Al₄Ga₃InAs₈ (space group Pm, No. 6), neutral point defect V(As) (site 7 of 8), 64-atom host supercell by LDA (remark: doubtful: the moment doesn't fit the electron count, so bands are partly filled on this k-mesh) -> total magnetic moment per cell 0.750 Bohr magnetons, largest on-site spin moment 0.169 Bohr magnetons
IrCa₄O₆ (space group R3̄c, No. 167), point defect Nb(Ir), 1 of 4 replaced by rev-vdW-DF2 -> total magnetic moment per cell 2 Bohr magnetons, largest on-site spin moment 0.556 Bohr magnetons